DFT results

Calculations on NH adsorbed on α-cristobalite SiO2(101) with 2.4 OSiMe3 and 2.4 OH per nm² (coverage 0.61 per nm², intact) with HSE06-D3//r2SCAN+rVV10 (remark: not checked against measurements; one of several forms of this termination; at best metastable, as a reacted form is lower in r2SCAN+rVV10) yield an adsorbate binding energy Eb (more negative = stronger binding) of -0.39 eV. Calculations on an ordered monolayer of the phosphonic acid C10H6F17O3P (R-PO(OH)2 → RPO3H* + ½ H2, R = 1H,1H,2H,2H-perfluorodecyl) on bare Ta(110) (2.61 molecules per nm², 1 per cell) with rev-vdW-DF2 (remark: this kind of calculation missed its lab check) yield an adlayer thickness from the outermost atom of the uncoated surface to that of the adsorbates, disregarding hydrogen of 12.5 Å. With LAK ΔSCF on r2SCAN geometries, we obtain for a metal with a share of the trapped electrons at an O vacancy holding one H (charge -1; with two electrons trapped on metals) in amorphous Ga-Zn oxide (Ga:Zn = 5:1) (remark: not checked against measurements; a learned potential made the glass; most sites are probably less stable than at charge +1) a dispersion (1 s.d.) of gallium 2p core-level shifts among the 12 such sites occupied by gallium of 0.17 eV. With optB88-vdW//rev-vdW-DF2, we obtain for the reaction 3 Rh(Me-amd)(CO)2(g) + 4 SiH4(g) → Rh3Si4(s) + 3 CH3NCCH2(g) + 3 HCN(g) + 6 CO(g) + 25/2 H2(g) (Me-amd: N,N'-dimethylacetamidinate) (remark: this method missed its lab check, putting depositions too far uphill) an electronic contribution to the reaction energy of 8.58 eV, a reaction free energy ΔG(T = 200 °C, pi = 1 bar for each gas) of -4.33 eV, a reaction free energy ΔG(T = 300 °C, pi = 1 bar for each gas) of -6.60 eV and a reaction free energy ΔG(T = 400 °C, pi = 1 bar for each gas) of -8.91 eV. Calculations on a C atom (bonded to 2 H, C and S) of intact adsorbed BuSH on (111) surface of iridium with 25% of its fcc hollows occupied by oxygen in a 2×2 superstructure (coverage 0.98 × 10¹⁴ cm⁻²) with PBEsol ΔSCF on r2SCAN+rVV10 geometries (remark: not checked against measurements) yield a core-level C 1s binding-energy shift (relative to C bonded to 2 H, C and S in gaseous BuSH, after adding the adsorbate-free surface's work function) of -0.89 eV. With PBE0-D3(BJ)//ωB97X-D3(BJ), we obtain for the gas-phase dissociative ionization e⁻ + NMe3 → NMe2⁺ + CH3 + 2 e⁻ (parent molecule: trimethylamine) (remark: a ground state's spin is unsure; the ion is taken intact, though it has a lower isomer) a thermochemical threshold Eth(0 K) of 11.85 eV. With r2SCAN-D4//ωB97X-D3(BJ), we obtain for the reaction SO₂F(g) + e⁻ → SO₂⁺(g) + F⁻(g) + e⁻ (remark: not checked against measurements) a thermochemical threshold Eth(0 K) of 10.89 eV. Calculations on an Agᵢ center in 4H-silicon carbide (spin state with total moment 1 μB for defect charge 0 and 0 μB for defect charge -1, metastable form of the defect at charge 0) with HSE06 (remark: one charge is never the lowest (negative U); from an extrapolated curve; such barriers missed their lab check, and real ones can be far lower) yield a classical hole trapping barrier from configuration-coordinate potential energy curves, defect charge -1 before capture of 1.82 eV. With r2SCAN+rVV10, we obtain for a 3-atom Rh cluster on bare ZrN(100) (unreacted with the surface) (remark: this method missed its lab check; the program warned about an electronic state) an energy of the heaped or upright form less the flat-lying form of 0.90 eV. With a mean-field microkinetic model on rev-vdW-DF2 (worse than guessing on published processes), we obtain for thermal ALD of Ru on Ru(0001) from Ru(dmpd)2, then O3, then H2 (doses: 10 Pa for 2 s then 100 Pa for 10 s then 100 Pa for 10 s, with 5 s purges, dmpd: 2,4-dimethylpentadienyl) (remark: this model missed its lab check; the model has no sink for the precursor's carbon, so any that stays limits growth; no sign that the precursor is stable; rests on which adsorbates are assumed to crowd each other; the precursor may go on decomposing, so the real window may end far lower; the film may be impure) a maximum deposition temperature within the ALD window, scanned from 50 to 400 °C of 400 °C. With r2SCAN+rVV10, we obtain for a free-standing (-101) film of 8 cation layers cut from monoclinic (P21/c) Hf0.5Zr0.5O2 (Hf and Zr in alternate planes, with 1 NH3 taken up on each face per 35 Å² cell) (remark: not checked against measurements) a surface energy σ (mean of both faces, relative to the crystal and free NH3 at 0 K) of 1.18 J/m^2, an energy with respect to the bulk monoclinic (P21/c) phase and isolated NH₃ at 0 K of 322.0 meV per cation and a total-energy change on adsorption per NH₃ added to the pristine slab (negative if stabilizing) of -1.199 eV. Calculations on initially bare AlN(10-10), after adsorbing 1.1 HCl per nm² (0.93 nm² cell) with RPBE//r2SCAN+rVV10 yield a ΔE_vac vs. the unmodified surface (referenced to the potential deep in the slab) of 0.57 eV. Calculations on niobium boride (Nb₂B₃) (Cmcm, orthorhombic) with r2SCAN (remark: not checked against measurements) yield an areal ballistic conductance for transport normal to the (111) plane of 0.730 ×10¹⁵ S/m² and a ⟨G/A⟩ in the ballistic limit, averaged over all plane normals of 0.694 ×10¹⁵ S/m². With r2SCAN, we obtain for an O vacancy holding one H in amorphous In-Ga-Zn oxide (In:Ga:Zn = 4:2:3) (charge 0, with H bonded to Zn at 1.68 Å, Zn at 1.70 Å, and 2.69 Å from the nearest O) (remark: a learned potential made the glass) a Bader charge of the hydrogen atom of -0.46 e. With r2SCAN, we obtain for slip by 1/6[11-2] on (111) in germanium (Fd-3m, cubic) (slip between the narrowly spaced planes (glide set), 2×10²⁰ conduction electrons per cubic centimetre) a magnitude of the slip vector of 2.318 Å. Calculations on gaseous NHiPr⁺ (singlet, rearranged, cation of: isopropylaminyl radical) with ωB97X-D3(BJ) yield a zero-point energy of 3.016 eV. With HSEsol, we obtain for F on O's site next to a vacancy of Mg in MgO (Fm-3m) (in its lowest form at each charge) (remark: not checked against measurements) a minimum eigenvalue of the elastic dipole tensor P(q = -1), electron chemical potential at the VBM (positive for a defect that expands the host) of 1.1 eV, an intermediate principal value of the elastic dipole tensor (positive = expansive) for charge state -1, Fermi level at the VBM of 3.3 eV and a highest principal component of the elastic dipole tensor, P_max (charge state -1, Fermi level at the valence band maximum, positive for expansion of the host) of 3.3 eV. With HSE06 on r2SCAN geometries, we obtain for an In atom (neighbours O at 2.08, 2.09, 2.10, 2.31, 2.44 and 2.61 Å; nearest metal Ga at 3.11 Å; 6.82 Å from the defect) at an O vacancy holding one H (charge 0; as H on metal; the missing O was bonded to 3 Ga; nearest metals Ga at 1.6 Å, Ga at 1.9 Å, Ga at 2.3 Å, Ga at 3.4 Å and Ga at 3.6 Å) in amorphous oxide of In and Ga in the atomic ratio 1:5 (remark: a learned potential made the glass; this form is never the stable one in HSE06) a spin-up minus spin-down s-electron count in the atomic PAW sphere of 0.002 electrons, a p-orbital spin population in the atom's PAW sphere of 0.001 electrons and a d-projected spin population within the atomic PAW sphere of 0.000 electrons. Calculations on Si-site Sb at the coincidence heterointerface of CoSi₂(111) (Si termination) with TaN(0001) (WC prototype, N termination) (area per solute 0.86 nm², supercell with 7:12 surface cells, rotation angle 10.9°, in-plane strains in TaN of -2.2% and -2.2%) with RPBE (remark: the same calculation in r2SCAN missed its lab check; an idealized interface, with no sites tried inside the TaN; a lower structure may exist; the clean interface may be only metastable; the conductor would break within itself first; the fracture surfaces are metastable) yield a Rice-Wang ΔW_sep per solute, solute retained on the cleaved TaN surface (< 0 embrittling) of -0.38 eV. Calculations on aqueous-phase Si–H bond breaking induced by F⁻ in the SiH₂(SiH₃)–H cluster representing Si (plus 3 explicit H2O, etchant conc. 1 M, proceeding associatively) with LC-ωPBE-D3(BJ)/SMD//B3LYP-D4 (remark: this method missed its lab check; the change with temperature is unreliable) yield a decadic logarithm of the Eyring–Polanyi rate per bond in s⁻¹ at 80 °C with etchant at 1 mol dm⁻³ of -6.1. With r2SCAN+rVV10, we obtain for the etch step (*Si)SiF3 + H(g) → *Si• + SiHF3(g) (H• breaking the last Si-Si back bond; once the site has reacted with 2 F2) on Si(111):F with one F per top Si (1.15 nm² slab cell) (remark: an adsorbed atom starts beneath the surface) a ZPE contribution to the adsorption energy of the unreacted adsorbed state of 0.03 eV and a ΔZPE of reaction (separated reactants → separated products) of 0.20 eV. Calculations on the Zr_Al–Hᵢ complex in α-alumina (R-3c, rhombohedral) (charge -1, C3 symmetry, local vibrational mode: the highest of 2, mainly a stretch of Zr-H) with r2SCAN yield a mode kinetic energy fraction on the defect H of 0.99 and an angle of the mode eigenvector to the crystallographic c axis at the defect's hydrogen atom of 2 °. With LDA, we obtain for rutile TiO2 with 1 Mg for Ti and 1 O vacancy in 8 formula units (lowest arrangement found, (101) film clamped to the lattice of IrO2, space group P1, the ideal rutile cell's axes) (remark: not checked against measurements; for one orientation of the dopants; undoped rutile TiO2 comes out much too soft; includes local shifts around the defects) a mean polar off-centring of titanium along the a axis of 0.002 Å, an average polar displacement of Ti along b of 0.005 Å and a mean polar off-centring of titanium along the c axis of 0.091 Å. With scalar-relativistic CCSD(T), we obtain for an isolated pair of neutral Tc and Tl atoms (lowest electronic state found, relative to the separate atoms) (remark: not checked against measurements; lacks spin-orbit coupling, which matters here) a two-body interaction energy at 1.1 Å separation of 184.9 eV, a two-body interaction energy at 1.2 Å separation of 122.1 eV, a two-body interaction energy at 1.3 Å separation of 81.51 eV, a two-body interaction energy at 1.4 Å separation of 54.67 eV, a two-body interaction energy at 1.5 Å separation of 36.79 eV and a two-body interaction energy at 1.6 Å separation of 24.29 eV.